First-principles data

Q: What does DFT-PBEsol give for HfZr₂Co₃ in P3̄m1, #164 (remark: doubtful: two programs disagree under PBEsol)?
A: The density of states within about 0.4 eV of the Fermi level is 0.982 states/eV per atom and the largest spin moment on one atom is 0.690 μB.

Q: What does DFT-PBEsol give for Ag incorporated on the Au sublattice (Ag_Au) (next to 2 In, 2 Sb and 2 Sn) in Au₄InSnSb₂ in I4/mmm, #139 (substituted fraction x = 1/16)?
A: The density of states within about 0.4 eV of the Fermi level is 0.473 states/eV per atom.